DFT results

In₄Ga₃P₆As (space group R3m, no. 160), Si substituting for P (site 1 of 6), 1 in 18
functional: r2SCAN+rVV10
substitutional energy: 1.54 eV

RuRh₃ (space group Pm3̄m, no. 221), neutral Rh-site vacancy, 32-atom cell, Rh-rich
functional: DFT (r2SCAN)
formation energy E_f: 2.21 eV

SrPdSb (space group I4₁md, no. 109), La substituting for Sr, 1 in 10
functional: vdW-DF-cx
density of electronic states g(E) within roughly 0.4 eV on either side of the Fermi level: 0.442 states/eV per atom

Sc₄TiSb₅(110) (space group I4/mmm, no. 139), 11.5 Å film
functional: DFT-PBEsol
density of electronic states g(E) within roughly 0.2 eV on either side of the Fermi level: 0.385 states/eV per atom

SnTe₅(100) (space group P2/m, no. 10), 5.5 Å film
functional: hybrid DFT (HSE06)
theoretical E_gap: 0.42 eV

indium disilicate (In₂Si₂O₇) (space group C2/m, no. 12), Pd substituting for In, 1 in 6
functional: vdW-DF2
remark: doubtful: it includes the strain energy of another functional's geometry
substitutional energy: 3.84 eV

La3Pd2Si2N3 (space group I4/mmm)
functional: DFT-PBEsol
elastic modulus C33: 312.9 GPa
elastic modulus C44: 68.41 GPa
ν (Hill average): 0.309
polycrystalline longitudinal elastic wave velocity vl: 5.602 km/s
aggregate shear-wave velocity VS: 2.942 km/s
Debye temperature (elastic): 383.0 K

Sc₃Ir₂Zn(110) (space group P4/mmm, no. 123), 4.5 Å film
functional: DFT-PBEsol
surface energy γ: 1.56 J/m²

Hf₂V₂C₃N (space group C2/m, no. 12)
functional: r2SCAN+SOC
theoretical E_gap: 0.00 eV

Pb₂CdSnTe₄ (space group P4mm, no. 99), neutral antisite Sn on the Pb sublattice (site 2 of 2), 32-atom cell, from the pure elements
functional: r2SCAN+SOC
remark: doubtful: it includes the strain energy of another functional's geometry
formation energy E_f: 0.29 eV

Sr₂YAsO₆ (space group R3̄, no. 148), neutral Sr-site vacancy, 30-atom cell, from the pure elements
functional: DFT-PBEsol
formation energy E_f: 8.77 eV

Gd2S3-type Sc2O3 (space group Pnma), (100) surface, 8.4 Å film
functional: DFT (r2SCAN)
theoretical minimum direct band gap: 3.237 eV
experimental value: bulk Sc2O3 (cubic, Ia-3): band gap = 6.0 eV

Cd₂Zn₃SSe₄ (space group R3m, no. 160), neutral Cd-site vacancy (next to 4 Se), 30-atom cell
functional: DFT-PBEsol
remark: doubtful
net spin magnetization integrated over the cell: 0.344 μ_B
max. atomic spin moment ms: 0.059 μ_B

MoPt5 (space group Cmmm), (010) surface, 17.7 Å film
functional: DFT-PBEsol
surface energy γ: 1.99 J/m²

CoPdNi₃(010) (space group Cm, no. 8), 5.1 Å film
functional: hybrid DFT (HSE06)
remark: doubtful: the cells may be in different spin or electronic states, so their differences needn't come from the stated change
density of electronic states g(E) within roughly 0.2 eV on either side of the Fermi level: 0.229 states/eV per atom
electron spin polarization in an energy window around EF: 11.76 %
max. atomic spin moment ms: 2.387 μ_B

In3Ga5Sb8 (space group P3m1), neutral Sb vacancy (site 8 of 8), 48-atom cell
functional: DFT (r2SCAN)
theoretical HOMO-LUMO energy gap ΔEHL: 0.000 eV